Computed values

H_i close to the Si(001)–Si4O5N2 boundary, 0.9 Å into the Si from interface 2, bonded to 1 N at charge +1, bonded to 1 Si at charge -1
functional: hybrid DFT (HSE06)
remark: one site in one model; a metastable level; its depth differs with its charge; this method missed its lab check; includes rebonding
vertical level above valence band of Si (charge -1 to 0): 0.00 eV
relaxation energy after the vertical transition (charge -1 to 0): 0.66 eV
mass-weighted displacement ΔQ between the charge states (0/-1): 6.4 amu^½ Å